{"formula": "orthorhombic Ta-Ti-Mo compound TaTiMo2", "sg": "Cmm2, #35", "xc": "r²SCAN", "density of states within about 0.2 eV of the Fermi level [states/eV per atom]": 1.032, "mean Fermi velocity [10⁵ m/s]": 3.809}
{"formula": "hexagonal Mn-Ga-Sn compound Mn6GaSn", "sg": "P-6m2, #187", "xc": "PBEsol", "density of states within about 0.2 eV of the Fermi level [states/eV per atom]": 1.415, "spin polarisation near the Fermi level [%]": 46.87, "largest spin moment on one atom [μB]": 1.437}
{"formula": "tetragonal Li-Pb-Sn compound Li2PbSn", "sg": "P4/mmm, #123", "case": "+1.5% uniaxial strain along [110]", "xc": "vdW-DF-cx", "remark": "doubtful: the k-mesh, or the interpolation on it, may be too coarse", "density of states within about 0.2 eV of the Fermi level [states/eV per atom]": 0.389, "mean Fermi velocity [10⁵ m/s]": 10.16}
{"formula": "cubic manganese palladium germanide (MnPd2Ge)", "sg": "Fm-3m, #225", "case": "on the lattice of MnCo2Ge", "xc": "r²SCAN", "density of states within about 0.2 eV of the Fermi level [states/eV per atom]": 0.362, "mean Fermi velocity [10⁵ m/s]": 6.975, "spin polarisation near the Fermi level [%]": -16.57, "largest spin moment on one atom [μB]": 3.625}
{"formula": "orthorhombic ordered PtGe0.5Si0.5", "sg": "Pmma, #51", "xc": "optB88-vdW", "density of states within about 0.2 eV of the Fermi level [states/eV per atom]": 0.195}
{"formula": "Pd3Ni3GeSi2", "sg": "P-6", "case": "+1.6% biaxial strain in the (0001) plane", "xc": "PBEsol", "density of states within about 0.2 eV of the Fermi level [states/eV per atom]": 0.241, "energy relative to the unstrained cell [meV/atom]": 3.327, "mean in-plane stress, positive in tension [GPa]": 2.539}
{"formula": "tetragonal ordered GaAs0.2Sb0.8", "sg": "P4/mmm, #123", "xc": "optB86b-vdW", "density of states within about 0.2 eV of the Fermi level [states/eV per atom]": 0.492}
{"formula": "orthorhombic zirconium nickel silicide (ZrNiSi2)", "sg": "Pmn2_1, #31", "xc": "AM05", "density of states within about 0.2 eV of the Fermi level [states/eV per atom]": 0.305}
{"formula": "VReS4", "sg": "P-6m2", "case": "+1.5% biaxial strain in the (0001) plane", "xc": "PBE", "density of states within about 0.2 eV of the Fermi level [states/eV per atom]": 0.922}
{"formula": "epsilon-Ag3Sn", "sg": "Pmmn, #59", "case": "+1.6% biaxial strain in the (001) plane", "xc": "PBEsol+SOC", "remark": "doubtful: the k-mesh, or the interpolation on it, may be too coarse", "density of states within about 0.2 eV of the Fermi level [states/eV per atom]": 0.250}
{"formula": "rhombohedral ZrMoCN", "sg": "R3m, #160", "xc": "LDA", "density of states within about 0.2 eV of the Fermi level [states/eV per atom]": 0.356, "mean Fermi velocity [10⁵ m/s]": 5.109, "shear modulus (Hill average) [GPa]": 175.8, "Young's modulus (Hill average) [GPa]": 443.6, "elastic constant C11 [GPa]": 546.6, "elastic constant C12 [GPa]": 195.2}
{"formula": "rocksalt ScN", "sg": "Fm-3m, #225", "xc": "PBE", "density of states within about 0.2 eV of the Fermi level [states/eV per atom]": 0.022, "shear modulus (Hill average) [GPa]": 152.6, "Young's modulus (Hill average) [GPa]": 363.1, "elastic constant C11 [GPa]": 373.2, "elastic constant C12 [GPa]": 105.8, "elastic constant C44 [GPa]": 166.7}
{"formula": "cubic Ta3SiC4", "sg": "P-43m, #215", "case": "+1.5% shear strain between [001] and [110]", "xc": "PBEsol", "density of states within about 0.2 eV of the Fermi level [states/eV per atom]": 0.545, "energy relative to the unstrained cell [meV/atom]": 0.765, "shear stress [GPa]": 1.255}
{"formula": "orthorhombic Ta-W compound TaW", "sg": "Cmmm, #65", "case": "+3% uniaxial strain along [010]", "xc": "PBEsol", "density of states within about 0.2 eV of the Fermi level [states/eV per atom]": 0.723, "mean Fermi velocity [10⁵ m/s]": 6.609}
{"formula": "tetragonal ZnGeS2", "sg": "P4/nmm, #129", "case": "at 2 GPa", "xc": "rVV10", "density of states within about 0.2 eV of the Fermi level [states/eV per atom]": 0.246}
{"formula": "Tl2Ga2P2SbAs", "sg": "Pmm2", "xc": "PBE+D3(BJ)", "density of states within about 0.2 eV of the Fermi level [states/eV per atom]": 0.079}